DFT results

With r2SCAN+rVV10, we obtain for an isolated slab with 6 metal-atom layers built from bulk P42/nmc HfO₂ in the (101) orientation (hkl for a 3.6 × 3.6 × 5.2 Å cell, adsorbate-free, 1 Hf → Ba substitution + 1 O vacancy per 45 Å² cell, Ba in cation layer 1 from the surface) (remark: this method missed its lab check; the doped film is only metastable; includes the doped film's leaving its phase with the dopants in the middle) a segregation energy from the film's middle (negative if favorable) of -2.200 eV per Ba.